## monoclinic HfO2 (space group P21/c), Si on Hf's site next to interstitial O, charge -2, at a 3-fold site of O, C1 symmetry
HSE06 at r2SCAN's lattice results
interatomic distance d_Si–O from the defect Si, averaged over 4 adjacent O atoms: 1.657 Å
interatomic distance d_O–Hf from the defect O, averaged over 2 adjacent Hf atoms: 2.050 Å

## InGaZnO4 (space group P2/m), Si on Ga's site next to Si on Ga's site, Ga and Zn ordered in rows, charge +2, Ci but nearly C2h symmetry
HSE06 at r2SCAN's lattice results
average distance between the other silicon atom of the defect pair and 4 neighboring oxygen atoms: 1.651 Å
⟨d(Si–O)⟩ over 4 O neighbors of one of the defect's two Si atoms: 1.650 Å

## bixbyite yttrium oxide, silicon-vacancy pair (SiY–VY), C1 geometry, q = -2
r²SCAN results
interatomic distance d_Si–O from the defect Si, averaged over 4 adjacent O atoms: 1.677 Å
total spin magnetic moment: 0 Bohr magnetons